First-principles data

We ran r2SCAN meta-GGA on Ga at the (10-11)[1-210] symmetric tilt grain boundary of hcp Ru (substituting on the most compressed Ru site, one solute atom per 0.66 nm²) (remark: this method missed its lab check) and found that its E<sub>seg</sub> relative to a substitutional site in bulk Ru (negative if bound) is -0.59 eV.